HSE06 (partly with r²SCAN force constants) + T-matrix predicts that Sn on P's site in zinc-blende BP (F-43m) (charge -1) (remark: not checked against measurements) has a first (lowest) phonon-scattering resonance frequency, from phase shifts, whether sharp or broad of 4.4 THz.
HSE06 (partly with r²SCAN force constants) + T-matrix predicts that the Cl_O defect in beta-Ga2O3 (charge state +1, on the three-coordinate oxygen site next to two octahedrally coordinated gallium atoms) (remark: not checked against measurements; the defect's scattering is probably a little low; a charged defect's resonance can depend on the cell's size) has a first (lowest) phonon-scattering resonance frequency, from phase shifts, whether sharp or broad of 3.1 THz.
HSE06 (partly with r²SCAN force constants) + T-matrix predicts that the N_As defect in cubic GaAs (electrically neutral) (remark: not checked against measurements) has a first (lowest) phonon-scattering resonance frequency, from phase shifts, whether sharp or broad of 3.5 THz.
r²SCAN + T-matrix predicts that the Mg_i defect in wurtzite GaN (No. 186) (net charge +2 e) (remark: not checked against measurements; the defect's scattering is probably a little low; a charged defect's resonance can depend on the cell's size) has a first (lowest) phonon-scattering resonance frequency, from phase shifts, whether sharp or broad of 4.0 THz.
r²SCAN + T-matrix gives the Hf_Ge defect in alpha-Ge (uncharged defect, hafnium relaxed away from the ideal site, effectively an interstitial with an adjacent vacancy) (remark: not checked against measurements; rough, as its electronic state depends on the k-points) a first (lowest) phonon-scattering resonance frequency, from phase shifts, whether sharp or broad of 1.2 THz.
r²SCAN + T-matrix predicts that Zr on C's site in 3C-SiC (F-43m) (neutral, Zr relaxed off the site, like an interstitial beside a vacancy) (remark: not checked against measurements) has a first (lowest) phonon-scattering resonance frequency, from phase shifts, whether sharp or broad of 2.9 THz.
r²SCAN + T-matrix predicts that a bromine atom occupying an arsenic lattice site in cubic InAs (F-43m) (defect charge of +2) (remark: not checked against measurements; the defect's scattering is probably a little low; a charged defect's resonance can depend on the cell's size; the host's gap nearly or wholly closes in this functional) has a first (lowest) phonon-scattering resonance frequency, from phase shifts, whether sharp or broad of 2.5 THz.
HSE06 (partly with r²SCAN force constants) + T-matrix gives Ge on In's site in ZnInGaO4 (R3m) (ordered model, charge +1) (remark: not checked against measurements; the defect's scattering is probably a little low; a charged defect's resonance can depend on the cell's size; the real, disordered material conducts heat much less well) a first (lowest) phonon-scattering resonance frequency, from phase shifts, whether sharp or broad of 2.7 THz.
HSE06 (partly with r²SCAN force constants) + T-matrix predicts that the Pt_Zn defect in wurtzite ZnO (No. 186) (neutral, Pt in an off-centre configuration, 2 unpaired electrons) (remark: not checked against measurements; leaves out scattering by the defect's spin or reorientation) has a first (lowest) phonon-scattering resonance frequency, from phase shifts, whether sharp or broad of 1.0 THz.
r²SCAN + T-matrix gives interstitial H in wurtzite BeO (P63mc) (charge +1) (remark: not checked against measurements; the defect's scattering is probably a little low; a charged defect's resonance can depend on the cell's size; rough, as an atom is too loosely held to be harmonic) a first (lowest) phonon-scattering resonance frequency, from phase shifts, whether sharp or broad of 4.3 THz.
PBEsol (partly with r²SCAN force constants) + T-matrix gives the Ru_B defect in c-BN (net charge +1 e) (remark: not checked against measurements; the defect's scattering is probably a little low; a charged defect's resonance can depend on the cell's size; from a small supercell, whose images affect the defect strongly) a first (lowest) phonon-scattering resonance frequency, from phase shifts, whether sharp or broad of 4.9 THz.
r²SCAN + T-matrix predicts that F on Si's site in diamond cubic Si (Fd-3m) (neutral, 1 unpaired electron, F relaxed off the site, like an interstitial beside a vacancy) (remark: not checked against measurements; leaves out scattering by the defect's spin or reorientation; rough, as its spin state depends on the k-points; rough, as an atom is too loosely held to be harmonic) has a first (lowest) phonon-scattering resonance frequency, from phase shifts, whether sharp or broad of 2.1 THz.
r²SCAN + T-matrix predicts that the H_N defect in β-Si3N4 (neutral defect at the N site (Wyckoff 2c, threefold axis), with H relaxing away from the lattice site) (remark: not checked against measurements; this method makes the pure crystal's conductivity far too high; rough, as an atom is too loosely held to be harmonic) has a first (lowest) phonon-scattering resonance frequency, from phase shifts, whether sharp or broad of 4.8 THz.
PBEsol (partly with r²SCAN force constants) + T-matrix predicts that Si on O's site in α-Al2O3 (R-3c) (charge +4, Si relaxed off the site, like an interstitial beside a vacancy) (remark: not checked against measurements; the defect's scattering is probably a little low; a charged defect's resonance can depend on the cell's size) has a first (lowest) phonon-scattering resonance frequency, from phase shifts, whether sharp or broad of 3.4 THz.
r²SCAN + T-matrix predicts that the Sb_B defect in cubic BAs (No. 216) (q = +1, 1 unpaired spin) (remark: not checked against measurements; leaves out scattering by the defect's spin or reorientation) has a first (lowest) phonon-scattering resonance frequency, from phase shifts, whether sharp or broad of 1.8 THz.
HSE06 (partly with r²SCAN force constants) + T-matrix gives the P_Al defect in zinc-blende AlAs (No. 216) (electrically neutral) (remark: not checked against measurements; from a small supercell, whose images affect the defect strongly; the force constants are rough) a first (lowest) phonon-scattering resonance frequency, from phase shifts, whether sharp or broad of 1.8 THz.
PBEsol (partly with r²SCAN force constants) + T-matrix predicts that the As_Mg defect in B1 MgO (net charge +3 e) (remark: not checked against measurements; the defect's scattering is probably a little low; a charged defect's resonance can depend on the cell's size) has a first (lowest) phonon-scattering resonance frequency, from phase shifts, whether sharp or broad of 10 THz.
HSE06 (partly with r²SCAN force constants) + T-matrix predicts that the C_Hf defect in baddeleyite-type HfO2 (q = -4, off-site relaxation to a geometry resembling C_i + neighboring vacancy) (remark: not checked against measurements; the defect's scattering is probably a little low; a charged defect's resonance can depend on the cell's size; the host's anharmonic force constants fit less well than usual) has a first (lowest) phonon-scattering resonance frequency, from phase shifts, whether sharp or broad of 3.0 THz.
PBEsol (partly with r²SCAN force constants) + T-matrix predicts that the S_O defect in rutile SnO2 (No. 136) (electrically neutral) (remark: not checked against measurements) has a first (lowest) phonon-scattering resonance frequency, from phase shifts, whether sharp or broad of 2.8 THz.
PBEsol (partly with r²SCAN force constants) + T-matrix predicts that the Si_i defect in cubic InP (No. 216) (net charge +2 e) (remark: not checked against measurements; the defect's scattering is probably a little low; a charged defect's resonance can depend on the cell's size) has a first (lowest) phonon-scattering resonance frequency, from phase shifts, whether sharp or broad of 2.2 THz.
PBEsol (partly with r²SCAN force constants) + T-matrix gives the Cd_Si defect in zinc-blende GeSi (modeled as ordered, charge state q = -2) (remark: not checked against measurements; the real, disordered material conducts heat much less well) a first (lowest) phonon-scattering resonance frequency, from phase shifts, whether sharp or broad of 1.6 THz.
PBEsol (partly with r²SCAN force constants) + T-matrix predicts that the B_N defect in wurtzite AlN (No. 186) (net charge -2 e) (remark: not checked against measurements; the defect's scattering is probably a little low; a charged defect's resonance can depend on the cell's size; the change in the bonds probably reaches beyond the atoms calculated) has a first (lowest) phonon-scattering resonance frequency, from phase shifts, whether sharp or broad of 3.3 THz.
r²SCAN + T-matrix predicts that the Ga_In defect in wurtzite InN (electrically neutral) (remark: not checked against measurements) has a first (lowest) phonon-scattering resonance frequency, from phase shifts, whether sharp or broad of 4.7 THz.
r²SCAN + T-matrix predicts that the Hf_Ge defect in rutile GeO2 (No. 136) (electrically neutral) (remark: not checked against measurements) has a first (lowest) phonon-scattering resonance frequency, from phase shifts, whether sharp or broad of 2.0 THz.